{"compound": "BiScTe2", "space_group": "R-3m", "system": "(01-18) face", "method": "r²SCAN", "remark": "perhaps lowered by a distortion", "surface energy σ [J m-2]": 0.01}
{"compound": "GdBiCr2O6", "space_group": "Pmn2_1", "system": "(010) face", "method": "r²SCAN", "surface energy σ [J m-2]": 1.20}
{"compound": "Pb2S5", "space_group": "C2", "system": "(510) face", "method": "r²SCAN+rVV10", "surface energy σ [J m-2]": 0.35}
{"compound": "wurtzite magnesium monosulfide", "space_group": "P6_3mc", "system": "(10-10) face", "method": "r²SCAN+rVV10", "surface energy σ [J m-2]": 0.73}